DFT results

When Ag4 In3 Sc2 (P-3m1) is calculated with r²SCAN, the mean Sc Bader volume is 12.1 Å3, the mean Ag Bader volume is 22.0 Å3 and the mean In Bader volume is 22.2 Å3. We ran r2SCAN+U+rVV10 on Na2Cr3Cl8 (C2/m) and found that its mean Na Bader volume is 9.7 Å3, its mean Cr Bader volume is 11.7 Å3 and its mean Cl Bader volume is 30.4 Å3. We ran r²SCAN on La2RhCu3Sn4 (P-4m2) and found that its mean La Bader volume is 23.3 Å3, its mean Rh Bader volume is 22.1 Å3, its mean Cu Bader volume is 17.0 Å3 and its mean Sn Bader volume is 24.2 Å3. We ran r²SCAN on FrSeO2F (P21/m) and found that its mean Fr Bader volume is 41.9 Å3, its mean Se Bader volume is 17.6 Å3, its mean O Bader volume is 19.3 Å3 and its mean F Bader volume is 18.2 Å3. We ran r²SCAN on In4 Pt1 Rh1 Sr2 (Amm2) and found that its mean Sr Bader volume is 19.6 Å3, its mean Rh Bader volume is 24.8 Å3, its mean Pt Bader volume is 27.9 Å3 and its mean In Bader volume is 25.8 Å3. We ran r²SCAN on Pd2 Pt5 Sn1 (Pbam) and found that its mean Pd Bader volume is 14.3 Å3, its mean Pt Bader volume is 16.6 Å3 and its mean Sn Bader volume is 13.6 Å3. When Ca1 Ga2 Ru1 (Pnma) is calculated with r²SCAN, the mean Ca Bader volume is 13.8 Å3, the mean Ru Bader volume is 23.0 Å3 and the mean Ga Bader volume is 19.2 Å3. We ran r²SCAN on Au3 Ca2 In4 Si2 (Cmmm) and found that its mean Ca Bader volume is 14.9 Å3, its mean Au Bader volume is 28.5 Å3, its mean In Bader volume is 21.5 Å3 and its mean Si Bader volume is 24.4 Å3.